Calculated properties

| Crystal | Space group | System | Theory | Remark | Average electron effective mass [m0] |
|---|---|---|---|---|---|
| rhombohedral MgNiSn2O6 | R3 | - | PBEsol | - | 0.27 |
| NiAs-type MgTe | P63/mmc | +1.5% biaxial strain in the (0001) plane | HSE06 | - | 0.27 |
| monoclinic C6H4N2Se | P21/c | - | LDA | doubtful | 2.73 |
| tetragonal Ba2GaO3Br | P4/nmm | cell parameters taken from Ba2InO3Br | r2SCAN | - | 0.35 |
| Ba2PbZr3O9 | C2 | +3.6% biaxial strain in the (100) plane, other dimensions held | LDA | - | 0.74 |
| hexagonal SrHOI | P63mc | - | r2SCAN+D3(BJ) | - | 0.36 |
| HfSn2S5Se | Cm | at 0.5 GPa | r2SCAN+rVV10 | - | 0.89 |
| triclinic C6H22Br4N2Sn | P-1 | at 4 GPa | vdW-DF-cx | - | 1.21 |
| monoclinic Pb3GeTeSSe2 | C2/m | - | PBEsol | doubtful: the gap is so narrow that the bands may be inverted | 0.11 |
| triclinic MnGe2O5 | P-1 | - | r2SCAN | not the ground state | 0.31 |
| monoclinic MgGeO3 | P21/m | [010] axis strained uniaxially by -3% | r2SCAN+D3(BJ) | - | 0.39 |
| monoclinic W2Mo2Se3Te5 | Cm | at 8 GPa | r2SCAN+rVV10 | doubtful | 0.41 |
| rhombohedral AlGa3O6 | R3 | biaxially strained by +2% in the (0001) plane | GLLB-SC | - | 0.31 |
| monoclinic Ga6AlN2P5 | Cm | - | PBEsol | - | 0.30 |
| rhombohedral Ga4AlBN6 | R3 | - | HLE17 | - | 0.27 |
| orthorhombic CaZnO2 | Pmmn | +2.4% equibiaxial strain in (001), other strain components zero | vdW-DF2 | - | 0.32 |
| triclinic C4H6N4O3S2 | P-1 | at 2 GPa | rVV10 | doubtful: the cell isn't fully relaxed | 2.47 |
| orthorhombic FeSi2 | - | -3% equibiaxial strain in (010), other strain components zero | r2SCAN | doubtful: two programs disagree under PBEsol | 4.48 |
| rhombohedral LaSn2BiO6 | R-3 | cell parameters taken from LaSn2TaO6 | PBEsol | - | 1.06 |
| monoclinic Ge2H12B2N2 | P21/c | at 1 GPa | MS-PBEl | - | 0.64 |
| M'-LuTaO4 | P2/c | biaxially strained by +2% in the (100) plane | BEEF-vdW | - | 2.19 |
| orthorhombic Mg2AgF5 | Cmcm | - | r2SCAN | - | 0.57 |
| monoclinic Cu2InAlO4 | P2/m | +1% equibiaxial strain in (100), other strain components zero | PBEsol+U | - | 0.46 |
| triclinic C9H5N | P-1 | - | r2SCAN+rVV10 | doubtful | 2.06 |